{"compound": "YRu", "space_group": "Pm-3m", "system": "-2.25% uniaxial strain along [111], other dimensions held", "method": "MN12-SX", "mean density of states in a window of roughly ±0.2 eV centred on E_F [states/eV per atom]": 0.443, "mean Fermi speed [10⁵ m/s]": 10.08}
{"compound": "TiMo3Se6Te2", "space_group": "Imm2, orthorhombic", "system": "at 8 gigapascals", "method": "TASK", "mean density of states in a window of roughly ±0.4 eV centred on E_F [states/eV per atom]": 0.343}